Simulation summary

1. a Si dangling bond (backed by two O and one Si) near the interface of SiO2 on Si(110), 1.4 Å into the amorphous SiO2 from interface 1: DFT-HSE06 (remark: one site in one model; shallow levels aren't counted) stable charge with the Fermi level at the VBM of Si 1 e, stable charge with the Fermi level at the CBM of Si 0.00 e